Calculated properties

α-cristobalite SiO₂(101) slab with 4.9 single Si–OH groups per square nanometer of surface, reaction Zn-O-H* + AlMe3 → Zn-O-AlMe2* + CH4 (next cycle's ligand exchange; following O-H* + ZnMe2 → O-ZnMe* + CH4 and then O-ZnMe* + H2O → O-Zn(OH)* + CH4; the grafted Zn is bonded to one O and one OH of the surface), 1.63 nm² cell by HSE06-D3(BJ)//r2SCAN+rVV10 with a CCSD(T) cluster correction (remark: r2SCAN+rVV10 missed its lab check on barriers) -> intrinsic activation energy (adsorbed state to transition state) 1.35 eV, E(TS) − E(separated reactants) -0.61 eV, Ea,rev (from adsorbed products) 1.49 eV
3C-SiC(001)-2×1 with the rest of the surface covered by H, reaction Al(CH3)3(g) → Al(CH3)2* + CH3* (dissociative adsorption) at the two atoms of one dimer (bare Si and bare Si), 1.52 nm² cell by r2SCAN+rVV10 (remark: this method missed its lab check on barriers; no saddle was found; the barrier from the intact adsorbed state is unknown) -> activation barrier relative to the start of the reaction pathway 0.00 eV
hydrogen-terminated germanium (111) with one Ge-H bond per top-layer atom, etch step (*Ge)3Ge(OCH3) + H2O(g) → (*Ge)2Ge(OCH3)(OH) + *GeH (H2O breaking the Ge-Ge back bond), 1.25 nm² cell by r2SCAN+rVV10 (remark: this method missed its lab check on barriers) -> barrier height ΔE‡ above the adsorbed pre-reaction complex 2.07 eV, ΔE‡ measured from the separated reactants 1.72 eV, Ea,rev 1.00 eV
β-Si₃N₄(0001) with 6.0 × 10^14 cm⁻² NH₂ and 6.0 × 10^14 cm⁻² NH, etch step (*N)2GeF2 + HF(g) → (*N)GeF3···*NH (HF adding across the Ge-N back bond; once the site has reacted with 1 HF; Ge in place of the reacting Si atom; the site also has a dative bond to *NH2), 1.50 nm² cell by rev-vdW-DF2//r2SCAN+rVV10 (remark: r2SCAN+rVV10 missed its lab check on barriers) -> barrier height measured from the adsorbed state 0.75 eV, energy of the TS referenced to the separated reactants -0.12 eV, reverse reaction barrier 0.35 eV
hydrogen-terminated Si(110) surface, reaction GeH3SiH3(g) + H* → GeH3* + SiH4(g) (exchange with a surface group; the molecule's Ge atom gives one of its own H atoms to the leaving group, and takes the surface's) at a surface Si atom, 1.25 nm² cell by RPBE//r2SCAN+rVV10 (remark: not checked against measurements; the saddle covers only part of the step) -> intrinsic activation energy (adsorbed state to transition state) 1.51 eV, E(TS) − E(separated reactants) 1.63 eV, Ea,rev (from adsorbed products) 1.45 eV, overall activation energy (maximum energy increase from any state to any later state, including desorption) 1.63 eV
amorphous GaF₃ (a-GaF₃), ligand transfer F* + TiCl4 → Cl* + TiFCl3, which hands Cl to a top Ga atom (originally bonded to 5 F), 1.39 nm² cell by RPBE//r2SCAN+rVV10 (remark: r2SCAN+rVV10 missed its lab check on barriers; a higher saddle may lie on the way; a ligand has nearly transferred in the adsorbed state; a lower path may exist; one site of one small amorphous model; the barrier may be largely the molecule's release from another site; the saddle may be that of another motion) -> barrier height measured from the adsorbed state -0.06 eV
otherwise hydrogen-covered InN(0001) surface, reaction GaCl3(g) + NH2* → NH(GaCl2)* + HCl(g) (exchange with a surface group; the two bonds swap partners) at a surface In atom, H on three top atoms in four, a neighbouring In bears H, 1.30 nm² cell by RPBE//r2SCAN+rVV10 (remark: not checked against measurements; other bonds change too; the saddle may be that of another motion; the surface rearranged as it relaxed) -> Ea from an intermediate 2.24 eV, apparent barrier referenced to separated reactants 0.46 eV, Eb,rev from an intermediate state 1.05 eV, overall activation energy, largest rise from any state to a later one, with desorption included 2.24 eV
bare (001) face of GaAs with the β-type centered (4×4) reconstruction, reaction GeH4(g) → GeH3* + H* (dissociative adsorption) at the two atoms of one dimer (bare As and bare As), the dimer is the middle one of its block, 1.28 nm² cell by rev-vdW-DF2//r2SCAN+rVV10 (remark: r2SCAN+rVV10 missed its lab check on barriers) -> ΔE‡ (from the adsorbed state) 1.59 eV, apparent barrier referenced to separated reactants 1.37 eV, overall kinetic barrier (largest cumulative energy climb between any state and a later one) 1.59 eV